Calculated properties

We ran PET-MAD on the (001) surface of Pt9Au [C2/m] and found that its MLIP transition-state energy for H₂O dissociation on MLIP-relaxed structures is 0.17 eV, its MLIP molecular adsorption energy of H₂O (MLIP-relaxed structures) is -0.58 eV and its co-adsorption energy of neighbouring H₂O fragments from a machine-learning interatomic potential at its own optimised geometries is 0.14 eV.
We ran PET-MAD on the (001) face of orthorhombic RuRhP (ruthenium rhodium phosphide) [Pnma] and found that its MLIP transition-state energy for H₂O dissociation on MLIP-relaxed structures is -0.18 eV, its MLIP molecular adsorption energy of H₂O (MLIP-relaxed structures) is -0.71 eV and its co-adsorption energy of neighbouring H₂O fragments from a machine-learning interatomic potential at its own optimised geometries is -1.03 eV.
When the (001) face of orthorhombic TaW₃B₄ (tantalum tungsten boride) [Amm2] is calculated with PET-MAD, the MLIP transition-state energy for H₂O dissociation on MLIP-relaxed structures is 0.13 eV, the MLIP molecular adsorption energy of H₂O (MLIP-relaxed structures) is -0.80 eV and the co-adsorption energy of neighbouring H₂O fragments from a machine-learning interatomic potential at its own optimised geometries is -0.73 eV.
We ran PET-MAD on the (210) face of orthorhombic MgNiP (magnesium nickel phosphide) [Pnma] and found that its MLIP transition-state energy for H₂O dissociation on MLIP-relaxed structures is -0.34 eV, its MLIP molecular adsorption energy of H₂O (MLIP-relaxed structures) is -0.98 eV and its co-adsorption energy of neighbouring H₂O fragments from a machine-learning interatomic potential at its own optimised geometries is -1.12 eV.
We ran PET-MAD on rhombohedral Pt-Au compound PtAu(011̄2) surface [R3̄m] and found that its MLIP transition-state energy for H₂O dissociation on MLIP-relaxed structures is 0.69 eV, its MLIP molecular adsorption energy of H₂O (MLIP-relaxed structures) is -0.39 eV and its co-adsorption energy of neighbouring H₂O fragments from a machine-learning interatomic potential at its own optimised geometries is 0.59 eV.